Computed values

vdW-DF3-opt1 predicts that a two-dimensional (2D) nanosheet of monoclinic ordered MoS1.2Se0.8 (Cm) (2 layers) has an electron affinity of 4.33 eV. HSE06+D3 predicts that a sheet of SiP (R3m) (2 layers) has an ionization potential of 6.01 eV. PBEsol+D3(BJ) gives Cd_{Ga} (site 3 of 4) in rhombohedral ordered Ga0.8Al0.2P0.4Sb0.6 (R3m) (1 in 16) (remark: doubtful: it includes the strain energy of another functional's geometry) an energy of substitution of 0.44 eV. AK13 gives As_{i}^0 in orthorhombic ordered Ga0.75Al0.25P0.5As0.5 (Amm2) (32-atom cell) a calculated maximum gap around the Fermi energy of 0.953 eV and a calculated energy of the lowest unoccupied state relative to the highest occupied state of 0.585 eV. r²SCAN predicts that a (100)-oriented surface of orthorhombic ordered In0.2Ga0.8As0.8Sb0.2 (Imm2) (6.2 Å film) has a surface energy γ of 0.67 J m⁻². MS-PBEl gives In_{Bi} in hexagonal YbAgBi (P63mc) (1 in 12) (remark: doubtful: it includes the strain energy of another functional's geometry) an energy of substitution of 0.79 eV. HSE gives a (001)-oriented surface of orthorhombic AlSn4 (Ccce) (6.6 Å film) a calculated Eg of 0.00 eV. r2SCAN+D3(BJ) gives a (001)-oriented surface of tetragonal Rh8Sn (I4/mmm) (7.7 Å film) a density of states N(E) averaged over approximately EF ± 0.2 eV of 1.656 states/eV per atom. HSE gives a (11-20)-oriented surface of rhombohedral CaPuO4 (R-3m) (7.7 Å film) (remark: doubtful) a calculated Eg of 1.19 eV. HISS gives the (100) surface of Sc4Bi2O (I4/mmm) (6.4 Å film) a density of states N(E) averaged over approximately EF ± 0.2 eV of 0.812 states/eV per atom. r²SCAN gives a (100)-oriented surface of orthorhombic ZrNiGe (Pnma) (9.8 Å film) a surface energy γ of 2.27 J m⁻². GGA-PBEsol predicts that a slab cut parallel to the (001) plane of CaRuO3 (about 8 Å thick, with S for the outermost O) has a mean nearest-neighbor separation of 2.061 Å, a vertical distance between the top and bottom atoms of 8.898 Å and a distance from a substituent to the closest unsubstituted atom of the slab of 2.198 Å. PET-OMat-S (machine-learned potential) gives orthorhombic ordered CaGa3Si0.5Ge0.5 (Amm2) a highest phonon frequency at q = 0 for the cell used in the calculation of 335.4 1/cm. PET-OMat-S (machine-learned potential) predicts that a neutral Sn vacancy in SnCo3Ge2 (P6/mmm) (36-atom cell, from the pure elements) has an energy of formation of 2.50 eV. DFT-LDA predicts that a slab cut parallel to the (0001) plane of CrCo3 (about 8 Å thick) (remark: doubtful) has a density of states N(E) averaged over approximately EF ± 0.2 eV of 1.226 states/eV per atom, a spin polarisation in the vicinity of the Fermi level of -49.46 % and a largest single-site spin moment (m_max) of 1.493 μB. BEEF-vdW predicts that orthorhombic LaPdGaAl2 (Imm2) has a density of states N(E) averaged over approximately EF ± 0.2 eV of 0.477 states/eV per atom. HSE predicts that the (311) surface of fluorite-type PtAl2 (Fm-3m) (3.6 Å film) has a vacuum work function of 4.24 eV. DFT-LDA predicts that Se_{S} (site 4 of 4) in monoclinic Sc5S7 (C2/m) (1 in 21) has a density of states N(E) averaged over approximately EF ± 0.4 eV of 0.275 states/eV per atom. GGA-PBEsol predicts that Rh_{Ge} in tetragonal MnGaGe (P4/nmm) (1 in 8) has an energy of substitution of -0.22 eV. DD-r2SCANH predicts that Se_{Br} in rhombohedral AcHBrI (R3m) (1 in 7) has a calculated maximum gap around the Fermi energy of 3.409 eV, a total spin moment ms of the cell of 1 μB and a largest single-site spin moment (m_max) of 0.486 μB. GGA-PBEsol gives a (010)-oriented surface of orthorhombic BaNiF4 (Cmc21) (21.6 Å film) an electron affinity of 5.10 eV. PBEsol+DMFT gives the (11-20) surface of PdGaO2 (R-3m) (4.4 Å film) a largest lasting magnetic moment of any d shell in the paramagnetic regime of 0.339 μB, a maximum instantaneous local moment of a d shell of 0.914 μB and a mass enhancement m*/m of 1.907. HSE gives Ga3N2P (C2) a calculated min. direct gap of 1.961 eV. HISS+SOC predicts that a (100)-oriented surface of monoclinic MgPb4Se5 (C2/m) (12.2 Å film) has a calculated Eg of 1.25 eV. GGA-PBEsol gives a (101)-oriented surface of tetragonal Y3RuAu2 (P4/mmm) (9.9 Å film) a surface energy γ of 1.49 J m⁻². GGA-PBEsol predicts that a slab cut parallel to the (11-20) plane of KRhF6 (about 8 Å thick) has a vacuum work function of 7.79 eV. rev-vdW-DF2 gives a neutral C vacancy in Ta3V2CN4 (P-6m2) (40-atom cell) a density of states N(E) averaged over approximately EF ± 0.4 eV of 0.376 states/eV per atom. HSE predicts that the (100) surface of ZrPd2Cu (I4/mmm) (7.9 Å film) has a vacuum work function of 4.02 eV. r²SCAN predicts that V_{Pt}^0 in a sheet of SnPt2O6 (27-atom cell) has a vertical distance between the top and bottom atoms of 2.164 Å, an average outward movement of the atoms coordinating the defect site of 0.269 Å and a maximum host-atom displacement Δr_max of 0.408 Å. r²SCAN predicts that Zn_{As} (next to 4 Y and 2 Zr) in orthorhombic Y3ZrAs4 (Cmmm) (1 in 16) (remark: doubtful: the average over energy may be far from the value at the Fermi level itself, and can even change the other way) has a density of states N(E) averaged over approximately EF ± 0.4 eV of 0.260 states/eV per atom. rVV10 gives Bi substituting for Te (site 1 of 3) in alpha-As2Te3 (C2/m) (8.33% Bi) a lattice parameter a of 14.13 Å, a lattice parameter b of 4.183 Å, a unit-cell edge length c of 10.26 Å, an average distance from the dopant site to its 3 nearest neighbors of 3.024 Å and a ΔV/V (per-atom volumes) of -1.097 %. PBEsol+D3(BJ) gives V_{Zn}^0 in tetragonal ordered Cd0.5Zn0.5O (I-42d) (32-atom cell, from the pure elements) (remark: doubtful: it includes the strain energy of another functional's geometry) an energy of formation of 6.34 eV.